an O vacancy with added H near the interface of amorphous SiO2 on amorphous InGaZnO4, 1.3 Å into the amorphous InGaZnO4 from interface 1 by HSE06 hybrid DFT (remark: one site in one model; a lower structure may be missing; the passivant doesn't stay bonded at the defect; includes a wider rearrangement of the stack; not checked against measurements) => dissociation energy for release of a free H atom, defect charge q = +2 in both initial and final states 2.22 eV, energy gain on capture of a free H atom (positive if bound), Fermi level at the a-InGaZnO4 valence band maximum 5.61 eV, binding energy of H relative to a free H atom (positive if bound), Fermi level at midgap of amorphous InGaZnO4 4.30 eV, H binding energy with E_F at the conduction band edge of a-InGaZnO4 (free-atom reference, positive = bound) 2.99 eV